DFT results

Compound & Symmetry & Functional & Remark & Result \\
\hline
half-Heusler TiCoSn & - & AM05 & - & spin magnetic moment of Ti 0.00 μB; spin magnetic moment of Co 0.00 μB \\
gamma-TiAl & P4/mmm & MS2 & - & spin magnetic moment of Ti 0.37 μB \\
spinel LiTi$_{2}$O$_{4}$ & - & rev-vdW-DF2 & - & spin magnetic moment of Ti 0.00 μB \\
TiAu2 & I4/mmm & r²SCAN0 & - & spin magnetic moment of Ti 0.99 μB \\
TiOCl (titanium(III) oxide chloride) & Pmmn, #59 & revPBE & it relaxed far from the starting structure & spin magnetic moment of Ti 0.29 μB \\
Heusler Pd$_{2}$TiIn & - & r²SCAN+rVV10 & - & spin magnetic moment of Ti 0.00 μB \\
half-Heusler TiCoSb & F-43m & OFR2 & - & spin magnetic moment of Ti 0.00 μB; spin magnetic moment of Co 0.00 μB \\
rhombohedral titanous fluoride & - & HSE06 hybrid DFT & - & spin magnetic moment of Ti 0.71 μB \\
Na2Ti2As2O & I4/mmm & r²SCAN+D3 & - & spin magnetic moment of Ti 0.47 μB \\
Ti$_{2}$Ga & P6$_{3}$/mmc, #194 & HSE06+D3 & - & spin magnetic moment of Ti 1.28 μB \\
B19 TiPd & - & vdW-DF-cx & - & spin magnetic moment of Ti 0.00 μB \\